Calculated properties

NaIF$_2$ (space group P6$_3$/mmc) by PET-MAD-S 1.6 (machine-learned potential) (remark: doubtful: the cell is unstable against strain in DFT) => C11 35.79 GPa, C12 11.91 GPa, C13 18.43 GPa, C33 69.10 GPa, C44 -13.35 GPa
Ta$_2$V$_2$GeSi (space group P4mm) by DFT-PBEsol (remark: doubtful: the cell is unstable against strain in DFT) => C11 239.4 GPa, C12 255.4 GPa, C13 130.6 GPa, C33 398.8 GPa, C44 111.8 GPa
SnCaN2 (space group P4/nmm, #129) by PET-MAD-S 1.6 (machine-learned potential) (remark: doubtful: the cell is unstable against strain in DFT) => C11 106.5 GPa, C12 174.5 GPa, C13 64.27 GPa, C33 229.4 GPa, C44 47.71 GPa
HfPt$_5$Al$_4$ (space group P4/mmm) by DFT-PBEsol (remark: doubtful: the cell is unstable against strain in DFT) => C11 184.6 GPa, C12 234.3 GPa, C13 166.4 GPa, C33 310.4 GPa, C44 85.50 GPa
SrNiO3 (space group P63mc) by PET-MAD-S 1.6 (machine-learned potential) => C11 170.9 GPa, C12 58.65 GPa, C13 8.09 GPa, C33 251.0 GPa, C44 -3.20 GPa
NaBrCl$_2$ (space group R$\bar{3}$m) by DFT-PBEsol (remark: doubtful: the cell is unstable against strain in DFT) => C11 11.12 GPa, C12 26.89 GPa, C13 11.55 GPa, C33 16.69 GPa, C44 9.48 GPa
FeRh$_4$Ge$_3$ (space group P4/mmm) by DFT-PBEsol (remark: doubtful: the cell is unstable against strain in DFT) => C11 204.1 GPa, C12 243.5 GPa, C13 162.6 GPa, C33 302.8 GPa, C44 31.68 GPa
Au$_2$CuSn (space group P4/mmm) by PET-OMat-S (machine-learned potential) => C11 118.2 GPa, C12 82.80 GPa, C13 90.33 GPa, C33 116.8 GPa, C44 5.64 GPa
AgAu5Ga2 (space group I4/mmm) by PET-MAD-S 1.6 (machine-learned potential) (remark: doubtful: it relaxed to a cell whose proportions differ from the given one's by over 8%) => C11 79.89 GPa, C12 81.37 GPa, C13 94.46 GPa, C33 149.0 GPa, C44 12.98 GPa
MnAuNi (space group I4mm) by PET-OMat-S (machine-learned potential) (remark: not the ground state) => C11 143.5 GPa, C12 150.6 GPa, C13 119.8 GPa, C33 175.9 GPa, C44 80.69 GPa
InSe (indium monoselenide) (space group I4/mmm) by DFT-PBEsol (remark: doubtful: the cell is unstable against strain in DFT) => C11 43.67 GPa, C12 74.03 GPa, C13 27.46 GPa, C33 52.37 GPa, C44 10.74 GPa
Al$_3$Au$_4$Zn (space group P4/mmm) by PET-MAD-S 1.6 (machine-learned potential) => C11 115.5 GPa, C12 111.8 GPa, C13 126.5 GPa, C33 153.1 GPa, C44 23.80 GPa
Mg$_3$BeS$_4$ (space group R$\bar{3}$m) by optPBE-vdW => C11 107.4 GPa, C12 94.15 GPa, C13 38.73 GPa, C33 171.2 GPa, C44 41.08 GPa
Hf$_2$TiCN (space group R3m) by DFT-PBEsol (remark: doubtful: the cell is unstable against strain in DFT) => C11 402.3 GPa, C12 88.49 GPa, C13 84.17 GPa, C33 371.4 GPa, C44 -46.72 GPa
TaK2RbSe4 (space group I-42m, #121) by MACE-MPA-0 (machine-learned potential) (remark: doubtful: the cell is unstable against strain in DFT) => C11 29.75 GPa, C12 11.76 GPa, C13 9.10 GPa, C33 22.53 GPa, C44 3.34 GPa
AgCu (space group Pm$\bar{3}$m) by PET-OMat-S (machine-learned potential) => C11 109.8 GPa, C12 112.5 GPa, C44 63.18 GPa
Si$_3$Sb$_4$ (space group P6$_3$/m) by DFT-PBEsol => C11 48.39 GPa, C12 23.91 GPa, C13 32.69 GPa, C33 67.95 GPa, C44 -7.34 GPa
rutile hafnium dioxide by PET-OMAD-S (machine-learned potential) => C11 184.0 GPa, C12 264.1 GPa, C13 147.6 GPa, C33 462.8 GPa, C44 99.81 GPa, frequency of the highest optical mode at Γ in the computed cell 772.3 cm-1
NaCa$_2$AlS$_4$ (space group I$\bar{4}$2m) by vdW-DF3-opt2 (remark: doubtful: the cell is unstable against strain in DFT) => C11 84.07 GPa, C12 28.91 GPa, C13 24.52 GPa, C33 19.49 GPa, C44 7.58 GPa
Ba2CdWO6 (space group I4/m) by SevenNet-l3i5 (machine-learned potential) => C11 174.8 GPa, C12 77.92 GPa, C13 88.56 GPa, C33 181.7 GPa, C44 -198.7 GPa
CaZnSi$_3$ (space group I4mm) by PET-MAD-S 1.6 (machine-learned potential) => C11 90.22 GPa, C12 73.98 GPa, C13 48.34 GPa, C33 141.9 GPa, C44 36.35 GPa
PbSnZn$_2$Te$_4$ (space group I$\bar{4}$) by DFT-PBEsol (remark: doubtful: the cell is unstable against strain in DFT) => C11 54.76 GPa, C12 40.61 GPa, C13 31.80 GPa, C33 23.30 GPa, C44 3.54 GPa
MgLaNS (space group R3m) by PET-MAD-S 1.6 (machine-learned potential) (remark: doubtful: the cell is unstable against strain in DFT) => C11 104.8 GPa, C12 106.5 GPa, C13 47.80 GPa, C33 155.8 GPa, C44 41.15 GPa
AuPd$_4$ (space group I4/mmm) by PET-MAD-S 1.6 (machine-learned potential) (remark: doubtful: the cell is unstable against strain in DFT) => C11 142.0 GPa, C12 174.7 GPa, C13 148.3 GPa, C33 197.7 GPa, C44 74.63 GPa